Simulation summary

crystal, symmetry, case, functional, result
AgCdAlTe3, "Cm, #8", -, GW (G0W0@r2SCAN), calculated Eg 1.55 eV
GdIrCu, Imma, 193Ir Mössbauer spectrum, r²SCAN, Ir isomer shift relative to Ir metal 0.96 mm/s